DFT results

Compound  Space group  Case  Functional  Remark  Result
Ba2ZnO3  C2/c  substitutional bismuth impurity at the zinc site, 1/4 substitution  AM05  -  calculated widest gap near the Fermi level 1.700 eV; calculated gap between filled and empty levels 0.206 eV
Pb2SnSeTe2  P3m1  neutral tellurium interstitial, 24-site supercell  HSE06  -  calculated widest gap near the Fermi level 0.339 eV; calculated gap between filled and empty levels 0.339 eV
NaTlS3  Cm  P substituting for S (next to 2 S), 1 in 18  PBEsol  doubtful  calculated widest gap near the Fermi level 0.363 eV
Ca2PbBr6  -  S substituting for Br (next to 1 Ca and 2 Pb) in a sheet, 1 in 18  HSE06  -  calculated widest gap near the Fermi level 3.250 eV; calculated gap between filled and empty levels 0.725 eV; net spin moment of the cell 1 μB; largest spin moment on one atom 0.477 μB
Cr4CoGaS8  F-43m  Bi substituting for S (next to 1 Co and 3 Cr), 1 in 32  HSE12s  doubtful  calculated widest gap near the Fermi level 0.552 eV; largest spin moment on one atom 3.437 μB
Rb6HgS4  P63mc  -  HSE06  -  calculated widest gap near the Fermi level 2.501 eV; calculated gap between filled and empty levels 2.501 eV
SnSi5C6  Pmm2  neutral silicon antisite on the carbon site (site 1 of 4), 48-site supercell  HSEsol  -  calculated widest gap near the Fermi level 0.718 eV; calculated gap between filled and empty levels 0.718 eV
ScBi2S4Br  C2/m  -  HSE06  -  calculated widest gap near the Fermi level 2.586 eV; calculated gap between filled and empty levels 2.586 eV